First-principles data

Within r2SCAN, Nb5Ag [Cmmm] is found to have a calculated band gap of 0.00 eV.
scandium(III) nitride (ScN) [P42/mnm] was studied in GAM, where its calculated band gap equals 2.04 eV. Experiment gives ScN (Fm-3m) a band gap of 0.9 eV.
An isolated sheet of Ta2CSeTe was studied in rev-vdW-DF2, where its calculated band gap equals 0.00 eV.
CaCoAuSi2 [I-4m2] was studied in HSEsol, where its calculated band gap equals 0.00 eV.
MnCo2Sn [P4/mmm] was studied in r2SCAN, where its calculated band gap equals 0.00 eV.
Within LDA, HfVSe4 [P-3m1] (superlattice, 1/1 stacking) is found to have a calculated band gap of 0.00 eV.
Within HSE06, TiCo2P2 [P-3m1] is found to have a calculated band gap of 0.00 eV.
Within sX-LDA, Ba2Ca2SeSTe2 [Pm] (superlattice, 1/1 stacking) is found to have a calculated band gap of 1.84 eV.
Within HSE12, Ag2CuNiIn4 [P-6m2] (superlattice, 1/1 stacking) is found to have a calculated band gap of 0.00 eV.
Within DD-PBE0, Lu2TaNbO8 [P-1] (superlattice, 2/2 stacking) is found to have a calculated band gap of 5.87 eV.
ScCo2Ga2 [I4/mmm] was studied in TASK, where its calculated band gap equals 0.00 eV.
wurtzite cadmium monosulfide was studied in HSE06, where its calculated band gap equals 2.23 eV. When it is measured, the band gap is 2.42 eV (wurtzite, at Γ).
germanium disulphide (GeS2) [P21/c] was studied in GLLB-SC, where its calculated band gap equals 4.32 eV. Experiment gives GeS2 (phase not stated) a band gap of 3.4 eV.
Mo2Cu3Ni3 [P-6m2] was studied in PBEsol, where its calculated band gap equals 0.00 eV.
Within TASK, Ba2MoWO8 [I-4] (superlattice, 1/1 stacking) is found to have a calculated band gap of 5.06 eV.
Within HSE06, CsRbC2N2 [Pc] (superlattice, 2/2 stacking) is found to have a calculated band gap of 6.33 eV.